Simulation summary

Calculations on KFeF3 [Cmmm] with r2SCAN+U yield a theoretical Eg^dir of 3.25 eV.
With r²SCAN, we obtain for the (011) AgC3N5O5 surface [P21/c] a surface energy per unit area of 0.10 J/m2.
With r²SCAN, we obtain for sodium aluminum telluride (Na3AlTe3) [P21/c] a mass density of 3.64 g/cm3, a decomposition energy ΔEd (compound minus competing phases) of -19 meV/atom and a cohesive energy Ec of 2.93 eV per atom.
With the study of a defect (r2SCAN, against HSE06's band edges), we obtain for interstitial Zn (Zn(i)) in pyrochlore cadmium pyrotantalate a ΔEf of the defect at midgap under optimal growth conditions for its formation of -0.85 eV and a ΔEf of the interstitial (EF at mid-gap, μ of the pure element) of -1.34 eV.
Calculations on beta-K2SO4-type thallium(I) selenate with r²SCAN yield a modulus of rigidity (G) of 7 GPa and an E-modulus of 20 GPa.
With r²SCAN, we obtain for the (211) intermetallic Ta8Ir surface [I4/mmm] a surface energy per unit area of 2.93 J/m2.
With HSE, we obtain for sodium telluride (NaTe) [Pbcn] a theoretical band gap of 1.03 eV.
With r2SCANh, we obtain for Al7Ga16In8O48Sc [C2] a formation energy per atom of -2.33 eV per atom.